DFT results

Task: estimate the PBEsol result for a kink in a ledge lying along [010] on the (100) surface plane of cubic TiN (Fm-3m, #225) (unreconstructed (13 -1 3) surface, kinks 6.3 Å apart, terraces 9.1 Å wide, kink with Δn_N = −0.5 relative to the stoichiometric crystal and terraces) (remark: not checked against measurements).
Answer: kink formation energy (chemical potentials midway between the pure elements' limits) 748 meV